First-principles data

Cs2TeF6 (space group Fm-3m)
functional: r2SCAN
volume: 22.3 Å³/atom

TiWN2 (space group R3m), (01-15) facet
functional: r2SCAN
surface energy: 1.89 J/m2

ScTaFe2 (space group Fm-3m), (331) surface
functional: r2SCAN
work function: 3.70 eV

B2SeS (space group R3m), (0001) surface
functional: r²SCAN+rVV10
surface energy: 0.16 J/m2